Formula  System  Method  Sc IAO atomic charge [e]  q_IAO(NH2O ligand) [e]  Average net charge per water ligand from IAO population analysis [e]  max q_IAO(H) [e]
[Sc(NH2O)(H2O)5]²⁺(aq)  distorted pentagonal bipyramidal, singlet, ligand bound by 1 O on N and 1 amine N; ligand, in any protonation state: hydroxylamine  ωB97M-V/SMD//B3LYP-D4 with no outer waters  1.41  -0.36  0.19  0.445